Computed values

crystal & space group & system & method & remark & result \\
\hline
HfI3 & P63/mcm & - & rev-vdW-DF2 & has imaginary modes & energy above this structure for a polymorph in space group Cmcm 0.001 eV per atom \\
ion-pair production in the gas phase (e + SiOClBr → SiOCl⁺ + Br⁻ + e) & - & - & CCSD(T)//ωB97X-D3(BJ) & not checked against measurements & E$_{th}$ (thermochemical, 0 K) 9.57 eV \\
bare Mo(110) slab & - & reaction MoOF4 → MoOF3* + F* at a full inhibitor layer of acetylacetone (enol) (bound by Hacac → C5H7O2* + ½ H2; 3.3 per nm²), less one molecule per cell,, lateral cell area 1.54 nm², under 10 Pa of gas & transition-state theory on rev-vdW-DF2//r2SCAN+rVV10 & not checked against measurements; an upper limit; its electronic state is in doubt; with estimated vibrations & log10 of the net turnover frequency in s⁻¹ at 250 °C, neglecting competing reactions 4.2; log10 of the net turnover frequency in s⁻¹ at 400 °C, neglecting competing reactions 4.2; log10 of the net turnover frequency in s⁻¹ at 550 °C, neglecting competing reactions 2.5 \\
amorphous InGaZnO4 of low density (5.24 g/cm³) & - & In atom (bonded to 4 O at 2.03 to 2.08 Å), defect-free, quenched sample 8 & HSE06 on r2SCAN geometries & such values missed their lab check, which had only other elements; a learned potential made the glass & ¹¹⁵In NMR quadrupolar coupling parameter C_Q 273 MHz \\
gaseous SiCp⁻ & - & singlet, rearranged, anion of: (cyclopentadienyl)silicon & ωB97X-D3(BJ) & a ground state's spin is unsure & Hirshfeld charge on Si -0.18 e \\
[1$\bar{1}$00]-tilt (33$\bar{6}$8) symmetric grain boundary in hexagonal close-packed ruthenium & - & - & r2SCAN meta-GGA & not checked against measurements & Griffith work of fracture to the crystal's plain, relaxed surfaces 4.92 J/m²; work of separation of the perfect crystal along the grain boundary planes 6.97 J/m² \\
Y-substituted polar orthorhombic Hf$_{0.5}$Zr$_{0.5}$O$_2$ with Y on 12.5% of cation sites and 3.12% of the O sites vacant to compensate it & - & (001) film, equibiaxial strain -2%, one SQS realization, cell contents Hf$_{14}$Zr$_{14}$Y$_4$O$_{62}$ & r2SCAN+rVV10 & - & CN_eff(O) 3.4; average bond length of O 2.130 Å \\
wurtzite AlN with Zn on 16.7% of the cation sites and Zr on 16.7% of the cation sites & - & (0001) film at -2% biaxial strain, one quasi-random Al32Zn8Zr8N48 cell & r2SCAN+rVV10 & - & mean atomic charge of Al from Bader analysis 2.50 e; mean atomic charge of Zn from Bader analysis 1.08 e; mean atomic charge of Zr from Bader analysis 2.28 e; mean atomic charge of N from Bader analysis -2.23 e \\
interstitial Cu in amorphous MgSiO$_3$ & - & net charge +2, Fermi energy at midgap, cell average over ground-state sites & HSE06 on r2SCAN geometries & not checked against measurements; a learned potential made the glass; the glass settled further in some cells & solution energy referenced to the isolated Cu atom -1.12 eV \\
amorphous Ga-Zn oxide (Ga:Zn = 1:1) & - & Ga atom (bonded to 4 O; 2.70 Å from the defect) at an O vacancy (charge +2; the missing O was bonded to 2 Ga and 1 Zn; nearest metals Zn at 2.7 Å, Ga at 2.7 Å, Ga at 3.1 Å, Zn at 3.7 Å and Ga at 3.8 Å) & r2SCAN meta-GGA & such values missed their lab check; a learned potential made the glass; the sign means little, as η is near 1 & ⁷¹Ga quadrupolar coupling constant C_Q 21.4 MHz; EFG asymmetry parameter η 0.96 \\
process H$_2$O + SiF$_3$(OP(O)(OH)$_2$) → H$_3$PO$_4$ + SiF$_3$(OH) in the aqueous phase & - & 1 molar in pure water, molecules treated as undissociated, explicit solvent omitted & LC-ωPBE-D3(BJ)/SMD//B3LYP-D4 & checked against only a few measurements & Gibbs free energy of reaction at 25 °C -23.0 kJ mol⁻¹ \\
amorphous In-Ga-Zn oxide (In:Ga:Zn = 1:1:2) & - & In atom (bonded to 6 O; 3.34 Å from the defect) at interstitial H (charge -1; as H on metal; nearest metals Ga at 1.6 Å, Zn at 1.9 Å, Zn at 2.3 Å, In at 3.0 Å and Zn at 3.2 Å) & r2SCAN meta-GGA & such values missed their lab check, which had only other elements; a learned potential made the glass; usually not the lowest form at this charge; includes a lasting rearrangement of the glass & ¹¹⁵In NMR quadrupolar coupling parameter C_Q -250 MHz; EFG asymmetry parameter η 0.51 \\
SiC & P6$_3$mc & H interstitial at the (6,2) double Shockley stacking fault on the (0001) plane, 4H host, Zhdanov sequence running toward the Si-terminated surface, +1 charge state, energy zero at its ground-state bulk site on the polar SF's lower-energy side & PBEsol on rescaled r2SCAN geometries (VASP) & not checked against measurements; a relaxation didn't converge; uncertain by about 0.01 eV from the potential step across the fault & defect site energy at a distance of 2.2 Å from the central plane of the fault in the anion-face direction (coordination: 1 C) 0.071 eV; defect site energy at a distance of 4.8 Å from the central plane of the fault in the anion-face direction (coordination: 1 C) 0.017 eV \\
SiO* on Si-terminated IrSi(011) (setting with b < a < c) & - & - & detailed balance with unit sticking on optB88-vdW//rev-vdW-DF2 & the same calculation in rev-vdW-DF2 missed its lab check on binding energies & desorption rate constant at 200 °C, log10(k/s⁻¹) -16.0; desorption rate constant at 300 °C, log10(k/s⁻¹) -10.3; desorption rate constant at 400 °C, log10(k/s⁻¹) -6.3 \\
clean NiAl(110) & - & C atom (bonded to N and 3 C) of intact adsorbed tBuNH2, surface coverage 1.08 nm⁻² & r2SCAN on r2SCAN+rVV10 geometries & the hole is probably overscreened in this small cell & final-state partial charge on C from Bader analysis, including the charge of the core hole -0.73 e; adsorbate Bader electron gain in the core-hole state (overstates charge transfer) 0.34 \\
gaseous PdCl2 & - & - & ωB97M-V//PBE0-D3(BJ) & spin-orbit coupling is treated only roughly & spin-state splitting E$_{BS}$-singlet − E$_{triplet}$ 18.0 kJ mol⁻¹ \\